Q: What does r2SCAN-D4/SMD//B3LYP-D4 give for the aqueous cleavage of the Si-Si bond of SiH-Si at a corner of a ten-atom cage cut from silicon and capped with H, as on a (111) face (a cluster model of silicon) by F⁻ with NH4⁺ (3 further explicit waters, etchant at 1 mol/L, its parts already together, direct path with no adduct) (remark: this method missed its lab check; no saddle was found, so a constrained structure stands in for it)?
A: The Gibbs energy of the first transition state relative to the separated reactants (Si-F forms and Si-Si breaks, 25 °C) is 120.4 kJ/mol.

Task: estimate the ωB97M-V/C-PCM//B3LYP-D4 result for the aqueous cleavage of the Ge-Si bond of GeH(SiH3)(OH)-SiH3 (a cluster model of SiGe) by NH2O⁻ (3 further explicit waters, etchant at 1 mol/L, direct path with no adduct) (remark: this method missed its lab check; no saddle was found, so a constrained structure stands in for it).
Answer: Gibbs energy of the first transition state relative to the separated reactants (Ge-O forms and Ge-Si breaks, 25 °C) 74.8 kJ/mol

Task: estimate the LC-ωPBE-D3(BJ)/SMD//B3LYP-D4 result for GeH(SiH3)(OH)–SiH3 + H2O (aqueous Ge–Si cleavage assisted by NH3, SiGe cluster model) (3 further explicit waters, etchant at 1 mol/L, associative path) (remark: this method missed its lab check; in ωB97M-V/SMD it lies below a neighboring minimum, so is no barrier from that side).
Answer: Gibbs energy of the first transition state relative to the separated reactants (Ge-O forms and H transfer, 25 °C) 41.8 kJ/mol

Task: estimate the PBE0-D3(BJ)/SMD//B3LYP-D4 result for the aqueous NbO(OH)2-ONbO(OH)2 + HF2⁻ reaction (Nb–O cleavage, Nb2O5 cluster model) (3 further explicit waters, etchant at 1 mol/L, a path on which the metal first binds the new group) (remark: this method missed its lab check; in ωB97M-V/SMD it lies below a neighboring minimum, so is no barrier from that side; includes the metal's uptake of water; the metal may hold too few waters; forms with a further bridge, which can be much lower, were left out).
Answer: Gibbs energy of the first transition state relative to the separated reactants (Nb-F forms and H transfer, 25 °C) -7.8 kJ/mol

Task: estimate the ωB97M-V/SMD//B3LYP-D4 result for the splitting of Si(CH3)(NH2)2-NHSiH3 (model cluster for SiCN) at its Si–N bond by aqueous HF with two etchant molecules taking part (3 further explicit waters, etchant at 1 mol/L, its parts already together, associative path) (remark: this method missed its lab check; in ωB97M-V/SMD it lies below a neighboring minimum, so is no barrier from that side).
Answer: Gibbs energy of the first transition state relative to the separated reactants (Si-F forms, 25 °C) -5.1 kJ/mol and Gibbs energy of the second transition state relative to the separated reactants (2 H transfers, 25 °C) -41.2 kJ/mol

Task: estimate the PBE0-D3(BJ)/SMD//B3LYP-D4 result for the hydrolytic cleavage in water of the silicon–bromine bond on a halogen-etched silicon surface modeled as a Si(SiH3)3–Br cluster (6 further explicit waters, in pure water, associative path) (remark: this method missed its lab check; no saddle was found, so a constrained structure stands in for it).
Answer: Gibbs energy of the first transition state relative to the separated reactants (Si-O forms, 25 °C) 27.6 kJ/mol

Q: What does DLPNO-CCSD(T)/CBS//B3LYP-D4 plus ωB97M-V/SMD solvation give for the aqueous cleavage of the Si-O bond of SiF3-OSiH3 (a cluster model of SiO2) by OH⁻ (2 further explicit waters, etchant at 1 mol/L, associative path) (remark: this method missed its lab check; no saddle was found, so a constrained structure stands in for it)?
A: The Gibbs energy of the first transition state relative to the separated reactants (Si-O forms and H transfer, 25 °C) is 33.4 kJ/mol.

Task: estimate the ωB97M-V/SMD//B3LYP-D4 result for the aqueous cleavage of the Si-Br bond of Si(SiH3)3-Br (a cluster model of silicon after a halogen's etch) by water (helped by H3PO4) (3 further explicit waters, etchant at 1 mol/L, associative path) (remark: this method missed its lab check; no saddle was found, so a constrained structure stands in for it).
Answer: Gibbs energy of the first transition state relative to the separated reactants (Si-O forms, 25 °C) 33.4 kJ/mol

Q: What does r2SCAN-D4/SMD//B3LYP-D4 give for Si nitride Si-N bond cleavage by OH⁻ (Si(NH2)3-NH2 cluster, aqueous phase) (1 further explicit water, etchant at 1 mol/L, associative path) (remark: this method missed its lab check; with so few waters the separated reactants lie too high, so the etchant seems too reactive)?
A: The Gibbs energy of the first transition state relative to the separated reactants (Si-O forms, 25 °C) is 61.0 kJ/mol, the Gibbs energy of the first intermediate relative to the separated reactants (adduct, 25 °C) is 30.4 kJ/mol, the Gibbs energy of the second intermediate relative to the separated reactants (adduct, 25 °C) is 20.9 kJ/mol, the Gibbs energy of the third intermediate relative to the separated reactants (adduct, 25 °C) is 17.6 kJ/mol, the Gibbs energy of the third transition state relative to the separated reactants (Si-N breaks, 25 °C) is 32.1 kJ/mol and the Gibbs energy of the product complex relative to the separated reactants (25 °C) is -38.7 kJ/mol.

Task: estimate the r2SCAN-D4/SMD//B3LYP-D4 result for the aqueous oxidation of the Si-P bond of SiH2(OH)-PH2 (a cluster model of phosphorus-doped silicon) by peracetic acid with HF (3 further explicit waters, etchant at 1 mol/L, its parts already together, multistep oxidation) (remark: this method missed its lab check; in ωB97M-V/SMD it lies below a neighboring minimum, so is no barrier from that side).
Answer: Gibbs energy of the first transition state relative to the separated reactants (Si-O forms and H transfer, 25 °C) 48.6 kJ/mol

Task: estimate the LC-ωPBE-D3(BJ)/SMD//B3LYP-D4 result for Si–H bond scission by HF(aq) in the SiH(SiH3)2–H cluster model of Si (4 further explicit waters, etchant at 1 mol/L, associative path) (remark: this method missed its lab check; no saddle was found, so a constrained structure stands in for it).
Answer: Gibbs energy of the first transition state relative to the separated reactants (Si-F forms, 25 °C) 80.5 kJ/mol

Q: What does ωB97M-V/SMD//B3LYP-D4 give for the aqueous-phase oxidation of GeH(SiH3)F-SiH3 (a cluster representing SiGe) at the Ge-Si bond by the HO2⁻ ion (3 further explicit waters, etchant at 1 mol/L, multistep oxidation) (remark: this method missed its lab check; no saddle was found, so a constrained structure stands in for it)?
A: The Gibbs energy of the first transition state relative to the separated reactants (25 °C) is 21.8 kJ/mol.